First-principles data

Compound & Case & Method & Remark & Absolute IR intensity A per cell (E-field perpendicular to the surface) [km/mol] \\
\hline
amorphous SiO2 surface with 4.1 OH groups per nm² & band of the symmetric N-C stretch of CH3 bonded to N (one mode per cell) at the reacting site after the step O-H* + SiMe3(NMe2) → O-SiMe2(NMe2)* + CH4, lateral cell size 1.5 nm² & r²SCAN+rVV10 & not checked against measurements; one small patch, and a learned potential made the glass; noisy force constants; the product may have lower forms & 0.7 \\